Computed values

According to rev-vdW-DF2, the reaction SiH3OC(CH3)(CHC(CH3)(O))* → SiH2OC(CH3)(CHC(CH3)(O))* + H* on Sc/Si-terminated ScSi(010) (axes c < a < b) (remark: this method missed its lab check; the program warned about an electronic state; a lower, chelated state may have been missed; it probably has a faster way to split) has an activation barrier relative to the adsorbed reactant of 0.46 eV.

According to HSE06, interstitial H in a stack of amorphous ZrO2 between TiN(001) electrodes with 5.2 more O per nm² (8.1 Å from the electrode's outer plane at interface 1, in the amorphous ZrO2, 8.6×10¹³ per cm²) (remark: one site in one model; includes a wider rearrangement of the stack; only one void was searched; not checked against measurements) has an E_form (E_F = electrode Fermi level, μ referenced to molecular H2) of -0.01 eV.

According to r2SCAN, a molybdenum dopant on a titanium site in RuTi [Pm-3m, #221] has a QTAIM atomic charge q(Mo) of 0.57 e, a magnetic moment on the Mo atom of 0.0 μB, a V_rel of 0.3 Å³, a shortest molybdenum-ruthenium distance of 2.66 Å and a shortest molybdenum-titanium distance of 3.07 Å.

At the optB88-vdW//rev-vdW-DF2 level, MoOCl4(ads) → MoOCl3(ads) + Cl(ads) on Mo(110) at an O precoverage of 5.3 nm⁻² (1.12 nm² cell) (remark: the same calculation in rev-vdW-DF2 missed its lab check on clean surfaces' barriers; the layer rearranges into a higher form than its reference, and a lower one may exist; an adsorbed state may be short-lived; it may split as it lands) shows an activation barrier relative to the adsorbed reactant of 0.01 eV.

At the r2SCAN+rVV10 level, the band of the C-C stretch of CH bonded to two C (mixed with the bend of CH bonded to two C; the highest in wavenumber of 3 such; 2 modes per cell) at the reacting site after the step aniline → NHPh* + H* (aniline dissociates at a bond to H) on Cu(111) (clean) (0.9 nm² cell) (remark: such values missed their lab check in r2SCAN+rVV10; the product may have lower forms) shows a lowest harmonic normal-mode frequency within the band of 1573 cm⁻¹ and a harmonic wavenumber of the highest mode in the band of 1597 cm⁻¹.

At the one-shot HSE06 on r2SCAN+rVV10 orbitals and geometries level, a freestanding (-111)-oriented monoclinic Hf0.5Zr0.5O2 (P21/c) thin film with a thickness of 5 cation layers (Hf and Zr in alternate planes, at +1.5% biaxial strain, bare) (remark: not checked against measurements; the k-mesh can miss a band edge) shows an electron affinity measured from the bulk E_C to the mean of the two surface vacuum levels of 2.40 eV.

According to harmonic transition-state theory on RPBE//rev-vdW-DF2, COH* → CO* + H* on the Si-terminated tetragonal MoSi2(112) surface has a 200 °C forward rate constant, log10(k/s⁻¹) of 5.4, a 300 °C forward rate constant, log10(k/s⁻¹) of 6.7, a 400 °C forward rate constant, log10(k/s⁻¹) of 7.6 and a common logarithm of the rate constant of the back reaction in s⁻¹ per site, at 300 °C and unit coverages of 0.8.

According to r2SCAN + spin-orbit coupling + Boltzmann transport with a constant mean free path, ScPtSi [Pnma, #62] (r2SCAN structure, axes b < a < c) (remark: the same calculation in r2SCAN missed its lab check; so anisotropic that a polycrystal's value can lie far from the mean) has a low-field ordinary Hall constant at 295 K for a field applied along the a direction (positive if hole-like) of 4.00 ×10⁻¹⁰ m³/C, a low-field ordinary Hall constant at 295 K for a field applied along the b direction (positive if hole-like) of 3.62 ×10⁻¹⁰ m³/C, a R_H (ordinary, B → 0, B ∥ c, T = 295 K, negative if electron-like) of 2.94 ×10⁻¹⁰ m³/C and an orientationally averaged weak-field ordinary Hall coefficient at 295 K of 3.52 ×10⁻¹⁰ m³/C.

At the r2SCAN-D4//ωB97X-D3(BJ) level, the unimolecular decomposition of NSi2H6(g) to SiH3NSiH2(g) and H(g) (parent molecule: disilylaminyl radical) (remark: not checked against measurements) shows a dissociation energy at 0 K of 1.86 eV.

At the rev-vdW-DF2 level, the surface reaction Al(CH3)F2_ads → Al(CH3)F_ads + F_ads on CoAl(110), Al/Co termination (remark: this method missed its lab check) shows an activation barrier relative to the adsorbed reactant of 0.60 eV and an apparent activation energy relative to the gas-phase reactant of -1.07 eV.

According to PBEsol, H_i diffusion in W (tungsten) [Im-3m, #229] (path: the lowest for long-range travel) has a migration energy of 0.21 eV.

At the r2SCAN on r2SCAN+rVV10 geometries level, the reaction P-O + NH3 → P-NH2 + H-O of one molecule with one P-O bond in Si28B6P4O75 model of BPSG with three B and two P for every 14 Si (at one 1.58 Å bond picked as typical, with the attacked P bonded to 4 O, and the leaving O to 1 B and 1 P at an angle of 140° to the bond) (remark: the same calculation in r2SCAN+rVV10 missed its lab check on reaction energies; the glass is a bond-switching model; other bonds change too) shows a reaction energy ΔE referenced to the isolated molecule and the bare glass, negative if favorable of 0.09 eV.

According to r2SCAN with half a core hole, the mean spectrum of 8 random O atoms in InGaZnO4 with an amorphous structure (defect-free, quenched sample 6, 1 eV broadening, energy scale calibrated to ZnO's measured peak) (remark: such values missed their lab check; a learned potential made the glass) has an O K-edge XANES onset energy at σ = 0.25 Mb of 532.10 eV, an O K-edge XAS centroid (528–548 eV) of 538.89 eV, an energy position of peak 1 of 2 in the O K-edge X-ray absorption near-edge structure of 535.2 eV and an absorption peak position E_peak at the O K edge (peak 2 of 2) of 537.5 eV.

According to PBEsol, the hop of a single Ti impurity into an adjacent Rh vacancy in Rh (rhodium metal) [Fm-3m, #225] (2.69 Å jump with fractional vector 0, 0.5, 0.5) (remark: not checked against measurements) has an energy barrier E_b of 1.15 eV.

According to r2SCAN, an O atom (bonded to 1 In and 2 Ga at 1.80 to 2.11 Å) in amorphous phase of In-Ga-Zn-O with 1:2:1 cation stoichiometry (defect-free, quenched sample 3) (remark: such values missed their lab check; a learned potential made the glass) has a ¹⁷O C_Q of 4.72 MHz and an EFG asymmetry parameter η of 0.69.

At the PBEsol ΔSCF on r2SCAN+rVV10 geometries level, a Cl atom (in AlCl2; bonded to Al; Cl-Al 2.13 Å) of reacted AlCl3 (split into AlCl2F (with F from the slab, on F) and Cl (on Si)) on F/Si(100)-(2×1) (1 ML, one F per dimer atom) (coverage 0.85 per nm²) (remark: not checked against measurements; other products may be lower) shows a Cl 2p3/2 XPS chemical shift referenced to the Cl atom bonded to Al in the free AlCl3 molecule of -1.59 eV.

At the transition-state theory on ωB97M-V//r2SCAN+rVV10 level, pyrrole adsorbed on methylated amorphous SiO2 (a model of SiOCH), with 2.8 Si-CH3 and 1.4 OH per nm² (1.45 nm² cell, gas at 10 Pa) (remark: not checked against measurements; one patch of a glass that a learned potential made; the slab may have a lower form) shows a log₁₀ of the equilibrium fractional surface coverage of the undissociated molecule at 250 °C, reactions excluded of -5.9.

According to LC-ωPBE-D3(BJ)/SMD//B3LYP-D4, In–Sb hydrolysis (cluster: In(OH)2(H2O)-SbH2, model for: InSb, reagent and solvent: water) (3 further explicit waters, in pure water, hydrolysis) (remark: this method missed its lab check; no saddle was found, so a constrained structure stands in for it; includes the metal's uptake of water; the metal may hold too few waters) has a free energy of the second transition state (In–Sb bond breaking) relative to the isolated reactants at 25 °C of 60.3 kJ/mol.

At the one-shot HSE06 on r2SCAN+rVV10 orbitals and geometries level, a substrate-free HfO2 film with a thickness of 5 cation layers, cut parallel to the (111) plane of the polar Pca21 crystal (polar axis c, with 1 NH3 taken up on each face per 45 Å² cell) (remark: not checked against measurements; includes the effect of the field from its faces' net charge) shows a slab energy in excess of the bulk crystal and free NH3 at 0 K, divided by the total area of both surfaces of 0.921 J/m^2, a relative energy ΔE taking the bulk m-phase (P21/c) and isolated NH3 at 0 K as zero of 330.2 meV per cation and an energy of adsorption on the initially bare film, per NH3 (negative when energetically favoured) of -1.221 eV.

At the r2SCAN + a Boltzmann size-effect model level, Ti2Rh [I4/mmm, #139] ((101) top surface, current along [010], single crystal with fully diffuse surfaces) (remark: not checked against measurements; its bulk resistivity comes from a calculation that missed its lab check) shows a line resistivity at 295 K (5 nm CD, aspect ratio 1) of 38.1 uOhm cm, a line resistivity at 295 K (10 nm CD, aspect ratio 1) of 22.9 uOhm cm and a line resistivity at 295 K (20 nm CD, aspect ratio 1) of 15.2 uOhm cm.

According to optB88-vdW//rev-vdW-DF2, CH3NC(CH3)NCH2/CoSi(100) with mixed Co/Si termination (remark: the same calculation in rev-vdW-DF2 missed its lab check on binding energies) has a ΔG_ads (harmonic approximation, 200 °C, 10 Pa) of -1.60 eV, a ΔG_ads (harmonic approximation, 300 °C, 10 Pa) of -1.29 eV and a ΔG_ads (harmonic approximation, 400 °C, 10 Pa) of -0.98 eV.

According to LAK, YNi2Ge2 [I4/mmm, #139] (remark: not checked against measurements) has an areal ballistic conductance for transport normal to the (001) plane of 0.712 ×10¹⁵ S/m², an areal ballistic conductance for transport normal to the (100) plane of 0.623 ×10¹⁵ S/m², an areal ballistic conductance for transport normal to the (110) plane of 0.604 ×10¹⁵ S/m², an areal ballistic conductance for transport normal to the (101) plane of 0.666 ×10¹⁵ S/m², an areal ballistic conductance for transport normal to the (111) plane of 0.630 ×10¹⁵ S/m² and an orientation-averaged ballistic conductance per unit area of 0.671 ×10¹⁵ S/m².

At the PBEsol on HSE06 geometries level, the model's 3 O atoms bonded to two Si and one La in the amorphous SiO2 on the channel's upper face in a stack of La-doped HfO2/SiO2 gate stack on Si(001) (remark: atoms' shifts narrowly missed their lab check; one small model of the interface) shows a mean O 1s binding energy shift in the initial-state approximation with respect to the average line position within the amorphous SiO2 on top of the channel of 0.35 eV, a min. initial-state O 1s CLS w.r.t. the average BE within a-SiO2 on the upper channel face of -0.04 eV and a highest initial-state ΔE_B(O 1s) relative to the mean E_B inside the amorphous SiO2 layer on the upper side of the channel of 0.62 eV.

According to ωB97M-V/SMD//B3LYP-D4, hydrolytic Si–N scission mediated by aqueous HF in a SiF3-N(SiH3)2 cluster representing silicon nitride (3 further explicit waters, etchant at 1 mol/L, associative path) (remark: this method missed its lab check; a structure keeps a stray imaginary mode; ωB97M-V's Si-N barriers are far below those from measured etch rates) has a gas-phase electronic term ΔE‡_gas of the Gibbs energy of activation at 25 °C of 65.1 kJ/mol, a solvation contribution to the Gibbs free energy of activation (implicit solvent, 25 °C) of 8.3 kJ/mol, a zero-point energy contribution to the Gibbs free energy of activation at 25 °C of -4.3 kJ/mol, a thermal enthalpy contribution to the Gibbs free energy of activation at 25 °C of -1.9 kJ/mol and a −TΔS contribution to ΔG‡ at 25 °C of 3.8 kJ/mol.

At the r2SCAN ΔSCF level, a Hf atom (bonded to 7 O at 2.05 to 2.35 Å; 3.1 Å into the amorphous HfO2 from the electrode's outer plane) in a stack of amorphous HfO2 between W(110) electrodes with 6.2 more O per nm² (remark: atoms' shifts narrowly missed their lab check; one small model of the interface; the stack has a lower, rebuilt form; a final state screened by an electron from the metal, up to 1 eV under the poorly screened one; the oxide's binding energies are probably too high) shows a Hf 4f XPS binding energy difference (solid vs. Fermi level minus gas-phase HfF4 vs. vacuum level) of -8.55 eV.

At the ωB97M-V//ωB97X-D3(BJ) level, the formation of SiF3 and SiH3F from SiF4 and SiH3 via gas-phase abstraction shows an Eckart tunneling correction factor for the highest transition state at 100 °C of 1, an Eckart tunneling correction factor for the highest transition state at 200 °C of 1, an Eckart tunneling correction factor for the highest transition state at 300 °C of 1 and an Eckart tunneling correction factor for the highest transition state at 400 °C of 1.

At the HSE06-D3(BJ)//r2SCAN+rVV10 level, an inhibitor layer of (dimethylamino)trimethylsilane (bound by SiMe3(NMe2) + H* → SiC3H9* + C2H7N) on model native oxide of W: a-WO3, 4.1 OH nm⁻² (1.46 nm² cell) (remark: r2SCAN+rVV10 missed its lab check on layers' densities and losses; one patch of a glass that a learned potential made; sensitive to the site) shows a reaction energy per additional molecule on increasing the coverage from 0 to 0.7 nm⁻² of -1.36 eV, a reaction energy per additional molecule on increasing the coverage from 0.7 to 1.4 nm⁻² of -1.22 eV, a reaction energy per additional molecule on increasing the coverage from 1.4 to 2 nm⁻² of -1.14 eV, a reaction energy per additional molecule on increasing the coverage from 2 to 2.7 nm⁻² of -0.53 eV and a reaction energy per additional molecule on increasing the coverage from 2.7 to 3.4 nm⁻² of 0.88 eV.

At the PBE0-D3(BJ)//ωB97X-D3(BJ) level, the gas-phase ion-pair formation e⁻ + RuH(PF3)2 → RuH(PF3)⁺ + PF3⁻ + e⁻ (remark: not checked against measurements) shows a minimum energy thermochemically required for the reaction at 0 K of 9.68 eV.

At the ωB97M-V//PBE0-D3(BJ) level, the gas-phase reaction BH2(nPr) → BH2 + nPr (remark: not checked against measurements) shows a bond dissociation enthalpy, ΔH_298 of 436.5 kJ/mol, a Δ_rG (298 K, 1 bar) of 387 kJ/mol, a Δ_rG (500 K, 1 bar) of 353 kJ/mol and a Δ_rG (700 K, 1 bar) of 319 kJ/mol.

According to rev-vdW-DF2, the sublimation Ga2(OSiMe3)2Cl4(s) → Ga2(OSiMe3)2Cl4(g) (molecular crystal, space group P21/c, 2 formula units per primitive cell, hypothetical packing copied from the Al analogue) (remark: this method missed its lab check on differences between like compounds; this functional's sublimation energies depend on the pseudopotentials) has an electronic energy change on sublimation (no vibrational terms) of 108.8 kJ/mol, a solid-to-gas enthalpy change at 298 K of 104.2 kJ/mol, a negative of the intermolecular lattice energy of 111.3 kJ/mol and a negative of the monomer deformation energy in the crystal (−E_def) of -2.5 kJ/mol.

At the DD-PBE0 on r2SCAN geometries level, Ru_i in CDO (SiCOH), CH3/Si = 2/3 (charge +1, Fermi level at mid-gap, mean over cells' lowest sites) (remark: not checked against measurements; the glass is a bond-switching model) shows a solution energy relative to a free ruthenium atom of -1.62 eV.

According to HSE06, defect complex of an oxygen vacancy and an added hydrogen atom near the a-Al2O3/a-In3GaZn2O8 heterointerface (0.4 Å into the amorphous In3GaZn2O8 from interface 1) (remark: one site in one model; the passivant doesn't stay bonded at the defect; its depth differs with its charge) has a net spin moment of the cell at charge +3 of 0.00 μB, a d(H–O), shortest bond of the H atom, q = +3 of 0.960 Å and an atomic charge of H in the intrinsic atomic orbital basis, charge state +3 of 0.39 e.